Calculated properties

Formula; System; Method; WBI of the Ge–Si bond to the leaving group; IAO net charge q(Ge) of the central atom [e]; IAO partial charge of the leaving silicon atom [e]
reaction intermediate for oxidation of the Ge-Si bond in Ge(OH)3-SiH3 (SiGe cluster) by aqueous ClO⁻; "3 further explicit waters, etchant at 1 mol/L, multistep oxidation; at this point: with the bond whole"; ωB97M-V/SMD//B3LYP-D4; 0.76; 1.24; 0.58